{"formula": "a-InGaZnO (In:Ga:Zn = 2:1:1)", "case": "O atom (bonded to 2 In and 1 Zn; 2.87 Å from the defect) at an O vacancy holding two H (charge 0; as two H on metals; the missing O was bonded to 3 In and 1 Zn; nearest metals In at 2.0 Å, In at 2.2 Å, In at 2.3 Å, Zn at 3.1 Å and Ga at 3.6 Å)", "xc": "r²SCAN", "remark": "not checked against measurements; a learned potential made the glass; with the core hole its sign may differ", "initial-state chemical shift of the O 1s binding energy from its mean in the defect-free film [eV]": -0.61, "initial-state ΔBE(O 1s) vs. the same atom without the defect [eV]": 0.11}
{"formula": "amorphous InGaZnO4 of low density (5.53 g/cm³)", "case": "O atom (bonded to 1 Ga and 2 Zn; to 1 Ga and 3 Zn without the defect; 3.32 Å from the defect) at interstitial H (charge +1; as a hydroxyl; nearest metals In at 2.5 Å, Zn at 2.6 Å, In at 2.6 Å, Zn at 2.7 Å and Ga at 2.9 Å)", "xc": "r²SCAN", "remark": "not checked against measurements; a learned potential made the glass; includes a lasting rearrangement of the glass; without the cell's charged background, about 0.2 eV higher per unit of positive charge; with the core hole its sign may differ", "initial-state chemical shift of the O 1s binding energy from its mean in the defect-free film [eV]": -0.13, "initial-state ΔBE(O 1s) vs. the same atom without the defect [eV]": -0.31}
{"formula": "amorphous In-Ga-Zn oxide (In:Ga:Zn = 3:2:1)", "case": "O atom (bonded to 2 In and 1 Ga; 3.23 Å from the defect) at an O vacancy (charge +2; the missing O was bonded to 2 In and 1 Ga; nearest metals In at 2.0 Å, In at 2.4 Å, Ga at 2.6 Å, Ga at 3.0 Å and Ga at 3.4 Å)", "xc": "r²SCAN", "remark": "not checked against measurements; a learned potential made the glass; without the cell's charged background, about 0.2 eV higher per unit of positive charge; with the core hole its sign may differ", "initial-state chemical shift of the O 1s binding energy from its mean in the defect-free film [eV]": -0.35, "initial-state ΔBE(O 1s) vs. the same atom without the defect [eV]": 0.07}
{"formula": "Ga2O3 with an amorphous structure", "case": "O atom (bonded to 3 Ga; 2.55 Å from the defect) at interstitial H (charge -1; as H on metal; nearest metals Ga at 1.5 Å, Ga at 2.9 Å, Ga at 2.9 Å, Ga at 3.0 Å and Ga at 3.3 Å)", "xc": "r²SCAN", "remark": "not checked against measurements; a learned potential made the glass; usually not the lowest form at this charge; without the cell's charged background, about 0.2 eV higher per unit of positive charge; with the core hole its sign may differ", "initial-state chemical shift of the O 1s binding energy from its mean in the defect-free film [eV]": -0.67, "initial-state ΔBE(O 1s) vs. the same atom without the defect [eV]": -0.79}
{"formula": "amorphous In-Ga-Zn oxide (In:Ga:Zn = 1:1:4)", "case": "O atom (bonded to 2 In, 1 Ga and 1 Zn; 3.99 Å from the defect) at an O vacancy (charge 0; the missing O was bonded to 1 Ga and 2 Zn; nearest metals Zn at 1.5 Å, Ga at 1.6 Å, Zn at 1.8 Å, Zn at 3.4 Å and In at 3.6 Å)", "xc": "r²SCAN", "remark": "not checked against measurements; a learned potential made the glass; with the core hole its sign may differ", "initial-state chemical shift of the O 1s binding energy from its mean in the defect-free film [eV]": 0.49, "initial-state ΔBE(O 1s) vs. the same atom without the defect [eV]": -0.06}
{"formula": "a-InGaZnO (In:Ga:Zn = 1:2:1)", "case": "O atom (neighbours Ga at 1.83 Å (which has 4 O), Ga at 1.91 Å (4 O), Zn at 2.02 Å (4 O); 2.09 Å from the defect) at an O vacancy holding one H (charge +1; as H on metal; the missing O was bonded to 1 In, 2 Ga and 1 Zn; nearest metals Ga at 1.8 Å, Ga at 2.1 Å, In at 2.2 Å, Zn at 2.4 Å and Zn at 3.6 Å)", "xc": "r²SCAN", "remark": "not checked against measurements; a learned potential made the glass; without the cell's charged background, about 0.2 eV higher per unit of positive charge; with the core hole its sign may differ", "initial-state chemical shift of the O 1s binding energy from its mean in the defect-free film [eV]": 0.01, "initial-state ΔBE(O 1s) vs. the same atom without the defect [eV]": 0.95}
{"formula": "amorphous Ga-Zn mixed oxide with a molar Ga-to-Zn ratio of 1:2", "case": "O atom (bonded to 1 Ga and 2 Zn; 3.29 Å from the defect) at an O vacancy holding one H (charge -1; as H on metal; the missing O was bonded to 4 Zn; nearest metals Zn at 1.6 Å, Zn at 1.8 Å, Zn at 1.9 Å, Zn at 2.1 Å and Zn at 2.9 Å)", "xc": "r²SCAN", "remark": "not checked against measurements; a learned potential made the glass; it may ionize in a larger cell; metals trap two of the electrons, and in HSE06 such forms are almost never as stable as charge +1; without the cell's charged background, about 0.2 eV higher per unit of positive charge; with the core hole its sign may differ", "initial-state chemical shift of the O 1s binding energy from its mean in the defect-free film [eV]": -0.13, "initial-state ΔBE(O 1s) vs. the same atom without the defect [eV]": -0.16}
{"formula": "amorphous In-Zn oxide (In:Zn = 1:2)", "case": "O atom (bonded to 1 In and 3 Zn; 3.46 Å from the defect) at interstitial H (charge +1; as a hydroxyl; nearest metals Zn at 2.5 Å, Zn at 2.6 Å, In at 2.6 Å, In at 2.6 Å and Zn at 2.8 Å)", "xc": "r²SCAN", "remark": "not checked against measurements; a learned potential made the glass; without the cell's charged background, about 0.2 eV higher per unit of positive charge; with the core hole its sign may differ", "initial-state chemical shift of the O 1s binding energy from its mean in the defect-free film [eV]": 0.21, "initial-state ΔBE(O 1s) vs. the same atom without the defect [eV]": 0.11}
{"formula": "amorphous In-Ga-Zn oxide (In:Ga:Zn = 5:1:6)", "case": "O atom (bonded to 3 In and 1 Zn; 3.77 Å from the defect) at an O vacancy holding two H (charge +2; as one H on metal and a hydroxyl; the missing O was bonded to 3 In; nearest metals In at 2.0 Å, In at 2.3 Å, In at 2.6 Å, In at 2.9 Å and In at 3.3 Å)", "xc": "r²SCAN", "remark": "not checked against measurements; a learned potential made the glass; without the cell's charged background, about 0.2 eV higher per unit of positive charge; with the core hole its sign may differ", "initial-state chemical shift of the O 1s binding energy from its mean in the defect-free film [eV]": 0.76, "initial-state ΔBE(O 1s) vs. the same atom without the defect [eV]": 0.02}
{"formula": "In2O3 with an amorphous structure", "case": "O atom (bonded to 4 In; 2.72 Å from the defect) at an O vacancy (charge 0; the missing O was bonded to 4 In; nearest metals In at 1.6 Å, In at 1.8 Å, In at 2.4 Å, In at 2.5 Å and In at 3.7 Å)", "xc": "r²SCAN", "remark": "not checked against measurements; a learned potential made the glass; with the core hole its sign may differ", "initial-state chemical shift of the O 1s binding energy from its mean in the defect-free film [eV]": -0.11, "initial-state ΔBE(O 1s) vs. the same atom without the defect [eV]": 0.11}
{"formula": "a-InGaZnO (In:Ga:Zn = 2:2:1)", "case": "O atom (bonded to 1 In, 1 Ga and 1 Zn; to 2 Ga and 1 Zn without the defect; 2.74 Å from the defect) at interstitial H (charge -1; as H on metal; nearest metals Ga at 1.6 Å, Ga at 2.4 Å, Zn at 2.5 Å, Zn at 3.0 Å and In at 3.5 Å)", "xc": "r²SCAN", "remark": "not checked against measurements; a learned potential made the glass; usually not the lowest form at this charge; includes a lasting rearrangement of the glass; without the cell's charged background, about 0.2 eV higher per unit of positive charge; with the core hole its sign may differ", "initial-state chemical shift of the O 1s binding energy from its mean in the defect-free film [eV]": -0.29, "initial-state ΔBE(O 1s) vs. the same atom without the defect [eV]": -0.69}
{"formula": "a-InGaZnO (In:Ga:Zn = 4:2:3)", "case": "O atom (bonded to 2 In, 1 Ga and 1 Zn; 3.32 Å from the defect) at interstitial H (charge -1; as a hydroxyl; nearest metals In at 2.3 Å, Zn at 2.5 Å, In at 2.6 Å, Zn at 2.8 Å and In at 2.9 Å)", "xc": "r²SCAN", "remark": "not checked against measurements; a learned potential made the glass; metals trap two of the electrons, and in HSE06 such forms are almost never as stable as charge +1; includes a lasting rearrangement of the glass; without the cell's charged background, about 0.2 eV higher per unit of positive charge; with the core hole its sign may differ", "initial-state chemical shift of the O 1s binding energy from its mean in the defect-free film [eV]": -0.09, "initial-state ΔBE(O 1s) vs. the same atom without the defect [eV]": -0.01}
{"formula": "amorphous In-Zn mixed oxide with a molar In-to-Zn ratio of 2:1", "case": "O atom (neighbours Zn at 2.00 Å (which has 4 O), Zn at 2.01 Å (4 O), In at 2.15 Å (6 O), Zn at 2.20 Å (5 O)), quenched structure 2, no defects", "xc": "r²SCAN", "remark": "not checked against measurements; a learned potential made the glass", "initial-state chemical shift of the O 1s binding energy from its mean in the defect-free film [eV]": 0.00}
{"formula": "amorphous In-Ga mixed oxide with a molar In-to-Ga ratio of 1:5", "case": "O atom (bonded to 2 In and 1 Ga; to 2 In and 2 Ga without the defect; 2.71 Å from the defect) at an O vacancy (charge +2; the missing O was bonded to 1 In and 2 Ga; nearest metals Ga at 2.0 Å, In at 2.4 Å, Ga at 2.5 Å, Ga at 3.4 Å and Ga at 3.7 Å)", "xc": "r²SCAN", "remark": "not checked against measurements; a learned potential made the glass; the structure isn't a minimum in HSE06; includes a lasting rearrangement of the glass; without the cell's charged background, about 0.2 eV higher per unit of positive charge; with the core hole its sign may differ", "initial-state chemical shift of the O 1s binding energy from its mean in the defect-free film [eV]": -0.11, "initial-state ΔBE(O 1s) vs. the same atom without the defect [eV]": -0.47}
{"formula": "amorphous In-Ga mixed oxide with a molar In-to-Ga ratio of 3:1", "case": "O atom (of a hydroxyl; neighbours Ga at 1.91 Å (which has 4 O), In at 2.22 Å (6 O), In at 2.27 Å (6 O); H at 0.994 Å; 0.99 Å from the defect) at interstitial H (charge +1; as a hydroxyl; nearest metals Ga at 2.3 Å, In at 2.6 Å, In at 2.8 Å, In at 3.0 Å and In at 3.0 Å)", "xc": "r²SCAN", "remark": "not checked against measurements; a learned potential made the glass; without the cell's charged background, about 0.2 eV higher per unit of positive charge; with the core hole its sign may differ", "initial-state chemical shift of the O 1s binding energy from its mean in the defect-free film [eV]": 0.59, "initial-state ΔBE(O 1s) vs. the same atom without the defect [eV]": 0.87}
{"formula": "amorphous In-Zn mixed oxide with a molar In-to-Zn ratio of 1:1", "case": "O atom (bonded to 3 In and 1 Zn; 2.72 Å from the defect) at interstitial H (charge +1; as a hydroxyl; nearest metals In at 2.3 Å, Zn at 2.5 Å, In at 2.6 Å, In at 2.6 Å and In at 2.9 Å)", "xc": "r²SCAN", "remark": "not checked against measurements; a learned potential made the glass; without the cell's charged background, about 0.2 eV higher per unit of positive charge; with the core hole its sign may differ", "initial-state chemical shift of the O 1s binding energy from its mean in the defect-free film [eV]": 0.02, "initial-state ΔBE(O 1s) vs. the same atom without the defect [eV]": 0.01}
{"formula": "amorphous In-Ga-Zn oxide (In:Ga:Zn = 3:1:1)", "case": "O atom (bonded to 4 In; 3.58 Å from the defect) at an O vacancy holding one H (charge +1; as H on metal; the missing O was bonded to 2 In and 2 Zn; nearest metals Zn at 2.0 Å, In at 2.1 Å, In at 2.4 Å, Zn at 2.6 Å and Zn at 3.1 Å)", "xc": "r²SCAN", "remark": "not checked against measurements; a learned potential made the glass; without the cell's charged background, about 0.2 eV higher per unit of positive charge; with the core hole its sign may differ", "initial-state chemical shift of the O 1s binding energy from its mean in the defect-free film [eV]": 0.30, "initial-state ΔBE(O 1s) vs. the same atom without the defect [eV]": 0.03}
{"formula": "amorphous In-Zn mixed oxide with a molar In-to-Zn ratio of 1:3", "case": "O atom (bonded to 4 Zn; 3.74 Å from the defect) at interstitial H (charge -1; as a hydroxyl; nearest metals In at 2.4 Å, Zn at 2.5 Å, Zn at 2.6 Å, Zn at 2.8 Å and Zn at 2.9 Å)", "xc": "r²SCAN", "remark": "not checked against measurements; a learned potential made the glass; it may ionize in a larger cell; metals trap two of the electrons, and in HSE06 such forms are almost never as stable as charge +1; includes a lasting rearrangement of the glass; without the cell's charged background, about 0.2 eV higher per unit of positive charge; with the core hole its sign may differ", "initial-state chemical shift of the O 1s binding energy from its mean in the defect-free film [eV]": 0.19, "initial-state ΔBE(O 1s) vs. the same atom without the defect [eV]": 0.20}
{"formula": "a-InGaZnO (In:Ga:Zn = 1:3:2)", "case": "O atom (bonded to 3 Ga; 2.81 Å from the defect) at an O vacancy holding one H (charge -1; as H on metal; the missing O was bonded to 1 In and 2 Ga; nearest metals Ga at 1.8 Å, Ga at 2.0 Å, Ga at 2.8 Å, In at 3.0 Å and Zn at 3.3 Å)", "xc": "r²SCAN", "remark": "not checked against measurements; a learned potential made the glass; metals trap two of the electrons, and in HSE06 such forms are almost never as stable as charge +1; includes a lasting rearrangement of the glass; without the cell's charged background, about 0.2 eV higher per unit of positive charge; with the core hole its sign may differ", "initial-state chemical shift of the O 1s binding energy from its mean in the defect-free film [eV]": -0.14, "initial-state ΔBE(O 1s) vs. the same atom without the defect [eV]": -0.08}
{"formula": "amorphous Ga-Zn mixed oxide with a molar Ga-to-Zn ratio of 1:1", "case": "O atom (bonded to 3 Ga; to 3 Ga and 1 Zn without the defect; 3.89 Å from the defect) at an O vacancy (charge +2; the missing O was bonded to 1 Ga and 3 Zn; nearest metals Ga at 2.1 Å, Zn at 2.2 Å, Zn at 2.2 Å, Zn at 2.2 Å and Ga at 3.0 Å)", "xc": "r²SCAN", "remark": "not checked against measurements; a learned potential made the glass; includes a lasting rearrangement of the glass; without the cell's charged background, about 0.2 eV higher per unit of positive charge; with the core hole its sign may differ", "initial-state chemical shift of the O 1s binding energy from its mean in the defect-free film [eV]": 0.12, "initial-state ΔBE(O 1s) vs. the same atom without the defect [eV]": -0.23}
{"formula": "amorphous In-Ga mixed oxide with a molar In-to-Ga ratio of 2:1", "case": "O atom (bonded to 3 In and 1 Ga; 3.76 Å from the defect) at an O vacancy (charge 0; the missing O was bonded to 4 In; nearest metals In at 1.9 Å, In at 2.1 Å, In at 2.2 Å, In at 2.6 Å and In at 3.6 Å)", "xc": "r²SCAN", "remark": "not checked against measurements; a learned potential made the glass; it may ionize in a larger cell; with the core hole its sign may differ", "initial-state chemical shift of the O 1s binding energy from its mean in the defect-free film [eV]": -0.03, "initial-state ΔBE(O 1s) vs. the same atom without the defect [eV]": -0.10}
{"formula": "amorphous Ga-Zn oxide (Ga:Zn = 1:5)", "case": "O atom (neighbours Ga at 1.77 Å (which has 3 O), Zn at 1.96 Å (4 O), Zn at 2.02 Å (4 O); 1.86 Å from the defect) at an O vacancy (charge +2; the missing O was bonded to 1 Ga and 2 Zn; nearest metals Zn at 2.0 Å, Ga at 2.0 Å, Zn at 2.5 Å, Zn at 3.2 Å and Ga at 3.2 Å)", "xc": "r²SCAN", "remark": "not checked against measurements; a learned potential made the glass; without the cell's charged background, about 0.2 eV higher per unit of positive charge; with the core hole its sign may differ", "initial-state chemical shift of the O 1s binding energy from its mean in the defect-free film [eV]": 0.67, "initial-state ΔBE(O 1s) vs. the same atom without the defect [eV]": 0.94}
{"formula": "amorphous In-Ga mixed oxide with a molar In-to-Ga ratio of 1:1", "case": "O atom (bonded to 1 In and 2 Ga; 2.78 Å from the defect) at an O vacancy holding one H (charge +1; as H on metal; the missing O was bonded to 3 In; nearest metals In at 2.0 Å, In at 2.1 Å, In at 2.5 Å, Ga at 3.2 Å and In at 3.5 Å)", "xc": "r²SCAN", "remark": "not checked against measurements; a learned potential made the glass; without the cell's charged background, about 0.2 eV higher per unit of positive charge; with the core hole its sign may differ", "initial-state chemical shift of the O 1s binding energy from its mean in the defect-free film [eV]": 0.67, "initial-state ΔBE(O 1s) vs. the same atom without the defect [eV]": 0.33}
{"formula": "a-InGaZnO (In:Ga:Zn = 1:3:6)", "case": "O atom (bonded to 1 Ga and 3 Zn; 3.28 Å from the defect) at an O vacancy (charge +2; the missing O was bonded to 1 Ga and 3 Zn; nearest metals Ga at 2.1 Å, Zn at 2.4 Å, Zn at 2.4 Å, Zn at 2.6 Å and Zn at 2.9 Å)", "xc": "r²SCAN", "remark": "not checked against measurements; a learned potential made the glass; includes a lasting rearrangement of the glass; without the cell's charged background, about 0.2 eV higher per unit of positive charge; with the core hole its sign may differ", "initial-state chemical shift of the O 1s binding energy from its mean in the defect-free film [eV]": 0.04, "initial-state ΔBE(O 1s) vs. the same atom without the defect [eV]": -0.09}